First-principles data

rev-vdW-DF2 run on RuO3(ads) → RuO2(ads) + O(ads) on Ru(0001) at a CO precoverage of 7.9 nm⁻², A = 1.02 nm² (remark: this method missed its lab check on clean surfaces' barriers) finished: activation energy (Ea) relative to the adsorbed reactant state = 0.02 eV, reverse activation barrier from the separately adsorbed products = 0.97 eV, transition-state destabilization relative to the clean surface, both energies referenced to the gas (positive = less stable) = 0.63 eV
r2SCAN+rVV10//rev-vdW-DF2 run on splitting of CCHCH(O)CCC* into co-products CCCCHO* and CHC* on the (110) face of molybdenum (remark: the same calculation in rev-vdW-DF2 missed its lab check) finished: activation energy (Ea) relative to the adsorbed reactant state = 0.36 eV